DFT results

Co2BeO4 (Fd-3m, No. 227) by DFT-HSE06 => bulk modulus calculated with the HSE06 hybrid functional 253 GPa, shear modulus calculated with the HSE06 hybrid functional 155 GPa, HSE06 Young's modulus 386 GPa
STF-type SiO2 at 309 K and 1 bar, SF6 alone by our DFT code (PBE-D4) => negative of the adsorption enthalpy 45.9 kJ mol⁻¹, diffusion barrier 3.69 RT
BaCsAs (3 3 1) surface (F-43m, No. 216) by r²SCAN+rVV10 (remark: may be polar) => γ_surf 0.3 J/m²
Y2Al5C5 (R3m) by DFT-r2SCAN => E_form -0.4 eV/atom
Pt5Si2 (C2/c), (100) surface by DFT-r2SCAN => γ_surf 1.6 J/m²
ZnYAs2 (P4/nmm, No. 129) by DFT-r2SCAN => magnetization M 0.0 μB per atom
singly negative NV centre in zinc-blende SiC with a lattice strain of (+1, +1, 0)% and a nuclear spin bath of 2.4% ¹³C and 3.5% ²⁹Si by VASP (PBE) and PyCCE => Fermi contact hyperfine coupling a of ¹³C at C1 38.2 MHz, number of nuclear memory qubits per defect 0.597, spin dephasing time T2* 1.96 µs
PdZrP (2 1 0) surface (Pnma, No. 62) by RPBE => RPBE molecular adsorption energy of N2 -0.33 eV
Cu2SiSe3 (0 1 0) surface (Cc, No. 9) by r²SCAN+rVV10 => semilocal ionisation potential IP = E_vac − EV 5.03 eV, electron affinity χ from a semilocal functional 4.31 eV
Si(111) with mixed Br/Cl/NC termination (1/3 ML each) under +1% strain by DFT-HSE06 => E_vac − E_VBM 6.94 eV, surface electron affinity 5.89 eV
PbZn2TiO6 (R3), (10-14) surface by HSE06, with the vacuum from r²SCAN+rVV10 => ionization energy I from DFT-HSE06 8.08 eV, electron affinity (EA) from the HSE06 hybrid functional 5.47 eV
WY6O12 (R-3, No. 148) by DFT-HSE06 => calculated minimum direct band gap 4.63 eV
Pd6SiTe2 (P-62m, No. 189) by DFT-r2SCAN => volume per atom 17 Å^3/atom
InAgP2O7 (P2_1/c, No. 14), element: Ag by a learned potential, harmonic, on a structure that the potential relaxed and DFT didn't => minimum optical mode frequency at Γ from a machine-learning force field (MLFF, imaginary modes negative) 38 cm^-1, maximum phonon frequency at Γ from a machine-learned interatomic potential (no NAC) 1269 cm^-1, lowest phonon frequency at cell-doubling wavevectors from a machine-learning potential (negative if imaginary) 35 cm^-1, frequency of the most unstable phonon mode with a machine-learned interatomic potential (negative, or 0 if all modes are stable) 0 cm^-1, MLIP maximum phonon frequency 1291 cm^-1, MLIP-predicted mean phonon wavenumber 478 cm^-1
Ti5AlGe2 (Cmcm) by DFT-r2SCAN => E_form -0.6 eV/atom
SnO, doped with 10^18.3 cm⁻³ Tl, grown at 610 °C with anion share 1 by HSE (33% exact exchange) defect energies in mass action (remark: in holes, at the solubility limit) => base-10 logarithm of the doping limit per cm³ 19.07
ZnBaO2 (P3_121, No. 152), native O interstitial by DFT-r2SCAN => interstitial oxygen binding energy -0.19 eV, effective volume of one added oxygen atom 11.3 Å^3, ΔM_tot of the cell on adding one O atom 0.00 μB
HfLu2 (2 0 -1) surface (C2/m, No. 12) by DFT-r2SCAN => γ_surf 1.4 J/m²
Ce2Hf4W9Re3 (P-3m1) by DFT-PBE => volume per atom 19 Å^3/atom
PrP (Fm-3m, No. 225) by DFT-PBEsol => D_calc 5.63 g/cm3, N(EF) 0.12 per eV per atom [experimental value: density = 5.636 g/cm³ (X-ray)]
ZrP2 (Pnma, No. 62) by r²SCAN+rVV10 => D_calc 5.07 g/cm3, signed distance to the hull of all other phases (positive above) -65 meV atom⁻¹, cohesion energy 5.47 eV/atom, N(EF) 0.13 per eV per atom [experimental value: density = 5.098 g/cm³ (X-ray)]
ScLaGe (I4/mmm, No. 139) by DFT-r2SCAN => D_calc 5.45 g/cm3, signed distance to the hull of all other phases (positive above) -39 meV atom⁻¹, N(EF) 0.51 per eV per atom
AlHgF5 (C2/c, No. 15) by DFT-r2SCAN => calculated bandgap 3.5 eV
Pr2FeAl4Si2 (I4/mmm), (001) surface by DFT-r2SCAN => γ_surf 0.8 J/m²
crystal of GaP grown under hydrogen at 10^0 bar, anion share 0.45 and a temperature of 1000 °C, with beryllium doping of 10^18.95 per cm³ by our DFT code (r²SCAN) => decimal logarithm of the hole number density per cubic centimetre 18.95, acceptor depth 0.0392 eV, log₁₀ of the charge carried by compensating defects in e per cm³ 13.75, supersaturation expressed as a chemical potential difference -0.700 eV
Al44Ga4N48:S by HSE (32% exact exchange) with Kumagai-Oba charge correction => depth of the (+/−) charge transition level 0.372 eV, U (correlation energy) 0.157 eV
SnGa5Ni4 (P3m1, No. 156) by DFT-r2SCAN => magnetization M 0.0 μB per atom
cotunnite HfO2 (Pnma, No. 62) by DFT-r2SCAN => E_form -3.7 eV/atom [experimental value: HfO2 (phase not stated): formation enthalpy = -3.925 eV/atom]
Al2MgSe4 (R-3m, No. 166) by r²SCAN+rVV10 => volume per atom 21 Å^3/atom
As3O4I (P2/c, No. 13) by DFT-r2SCAN => magnetization M 0.0 μB per atom
Ni2Er2I (Cmmm, No. 65) by DFT-r2SCAN => volume per atom 21 Å^3/atom
InBr (Cmcm), (010) surface by r²SCAN+rVV10 => IP 4.4 eV